Calculated properties

diamond cubic Si, substitutional Ti, charge -1, spin 1/2, about D2d symmetry, nucleus: Si with 4 Si at 2.33 to 2.36 Å, 3.89 Å from the atom with the most spin, mean of 8 alike by HSE06 (remark: sensitive to the k-mesh) → net spin on the atom (in its Voronoi cell) 0.006 electrons, net s spin on the atom (in its PAW sphere) 0.002 electrons, net p spin on the atom (in its PAW sphere) 0.002 electrons